compound  space group  case  method  remark  computed electronic band gap [eV]  expt.
Mo  Fm-3m  -  GW (G0W0@PBEsol)  -  0.00  Mo (Im-3m): band gap 0 eV (a metal, no gap)
tetragonal BaWO4  -  under +6.75% shear between [001] and [110]  hybrid DFT (HSE06)  -  6.32  -
C6H12  P21/c, monoclinic  under 2 GPa  non-SCC DFTB+LJ (tight binding)  -  14.89  -
C12H12Cl4CuN2  P-1, triclinic  -  r²SCAN+D3(BJ)  -  1.14  -
Ti5C2N3  Immm, orthorhombic  (001) plane strained biaxially by +3%, remaining dimensions unchanged  hybrid DFT (HSE06)  -  0.00  -
AgSc4AlSe8  P-42m, tetragonal  -  hybrid DFT (HSE06)  -  2.61  -
L21 MnPd2In  -  -  DFT (PBEsol)  -  0.00  -
Mn2CrGeS6  R3, rhombohedral  +4.5% axial strain in the [0001] direction  DFT (PBEsol)  -  0.00  -
Ti5Mg2  C2/m  +0.75% uniaxial strain along [010]  DFT (PBEsol)  -  0.00  -
ScCsMo2O8  P-3m1, trigonal  -  DFT (r2SCAN)  -  4.11  -
CaNiF6  R-3, rhombohedral  ε_biax = +2.4% in the (11-20) plane  DFT (PBEsol)  -  1.45  -
Al4B2N2As3P  P1  -  hybrid DFT (HSE06)  -  0.88  -
NiAuCu3In  P-6m2  -  DFT (r2SCAN)  -  0.00  -
CsMg2Pb2As3  Pmmm, orthorhombic  -  vdW-DF  -  0.00  -
Sr2FeNbO6  C2/m, monoclinic  -  DFT (r2SCAN)  not the ground state  0.99  Sr2FeNbO6 (cubic double perovskite, Fm-3m): band gap 2.06 eV
ZrSc2Ti3Sn3  Amm2, orthorhombic  -  HISS  doubtful: it relaxed to a cell whose proportions differ from the given one's by over 8%  0.00  -